Computed values

With r2SCAN-L, we obtain for NbRu3Ni2Al4 [#38] (remark: doubtful: it includes the strain energy of another functional's geometry) a formation energy of -0.6 eV per atom. With HSE06 hybrid DFT, we obtain for zirconium replacing zinc (ZrZn) in ZnTe [#216] (1 of 16 replaced) a calculated width of the largest electronic gap close to EF of 1.325 eV, a calculated E_LUMO − E_HOMO of 0.783 eV, a net spin magnetisation per cell of 2 Bohr magnetons and a maximum local spin moment of 1.229 Bohr magnetons. Measurements on undoped ZnTe (F-43m) find a band gap of 2.26 eV (298 K). With r2SCAN meta-GGA, we obtain for Mg4IrPtAl2 [#187] a formation energy of -0.7 eV per atom. With DFT-LDA, we obtain for In substituting for W in NbWTe4 [P-3m1] (1 in 6) a mean density of states in a window of roughly ±0.4 eV centred on EF of 0.689 states/eV per atom. With DFT (PBEsol), we obtain for pseudolyonsite (Cu3V2O8) (remark: not the ground state; doubtful: the moment doesn't fit the electron count, so bands are partly filled on this k-mesh) a mean density of states in a window of roughly ±0.4 eV centred on EF of 0.277 states/eV per atom, a DOS spin polarization near EF of -24.50 % and a maximum local spin moment of 0.550 Bohr magnetons. With DFT-LDA, we obtain for Na2TlFeO4 [#10] a maximum local spin moment of 3.813 Bohr magnetons. Calculations on the (11-20) surface plane of TaFeGe [#186] (film thickness 6.1 Å) with HSEsol (remark: doubtful) yield a vacuum work function of 4.6 eV. With DFT (PBEsol), we obtain for gold replacing silver (AuAg) (next to 2 Ag, 5 Al and 5 Cu) in AgCu2Al [#6] (12.5% Au substitution) a mean density of states in a window of roughly ±0.4 eV centred on EF of 0.281 states/eV per atom. With r2SCAN+SOC, we obtain for BaPdCuSb2 [#129] an atomic volume of 24 Å3/atom. Calculations on MgHgO2 [R-3m] with B3LYP yield a calculated width of the largest electronic gap close to EF of 3.936 eV and a calculated E_LUMO − E_HOMO of 3.936 eV. With r2SCAN meta-GGA, we obtain for a neutral tantalum-on-tungsten antisite (TaW) (next to 3 Mo and 5 W) in TaW4Mo [#164] (36-atom simulation cell) a mean density of states in a window of roughly ±0.4 eV centred on EF of 0.404 states/eV per atom. With r2SCAN meta-GGA, we obtain for iron replacing nickel (FeNi) in KNa2NiO2 [#139] (1 of 5 replaced) (remark: doubtful: the cells may be in different spin or electronic states, so their differences needn't come from the stated change) a cell parameter a of 4.639 Å, a cell length c of 9.092 Å, a mean distance between the dopant and its 2 nearest neighbours of 1.772 Å and a volume change per atom of 1.202 %. With PET-MAD-S 1.6 (machine-learned potential), we obtain for the (100) surface of Li2BaAs2 [I4/mmm] (11.2 Å film) a γ_surf of 0.9 J/m². With r2SCAN meta-GGA, we obtain for the (100) surface of Rh2O3(II)-type Fe2O3 [Pbcn] (10.3 Å film) a mean density of states in a window of roughly ±0.2 eV centred on EF of 0.401 states/eV per atom, a DOS spin polarization near EF of -71.98 % and a maximum local spin moment of 4.049 Bohr magnetons. With r2SCAN meta-GGA, we obtain for the (100) surface of TiAg4 [I4/m] (9.6 Å film) a vacuum work function of 4.4 eV. With DFT (PBEsol), we obtain for Ta19MoNb4C12 [#156] a mean density of states in a window of roughly ±0.4 eV centred on EF of 0.331 states/eV per atom.